Crystal	Symmetry	Case	Theory	Remark	Result
hexagonal Zr3N	P6322, hexagonal	(21-31) face	r2SCAN meta-GGA	-	E_surf 2.07 J/m²
tetragonal SrLa2Se4	I-42d, tetragonal	-	derived from AMSET without the carriers' screening of phonons (r²SCAN's bands fitted to HSE06's, with spin-orbit coupling), and from the phonons' Boltzmann equation (r²SCAN+rVV10)	-	peak n-type ZT at 600 K with the lattice thermal conductivity scaled from 300 K 0.36
rhombohedral RbTl(SO4)2	R32, rhombohedral	-	r²SCAN+rVV10	-	density 4.65 g cm⁻³; energy relative to competing phases 14 meV atom⁻¹; crystal binding energy relative to isolated atoms 4.23 eV per atom
monoclinic LiLa3MnO7	P21/m, monoclinic	-	r2SCAN meta-GGA	with a line 86% as strong at 425 cm⁻¹	position of the strongest infrared absorption line 313 cm⁻¹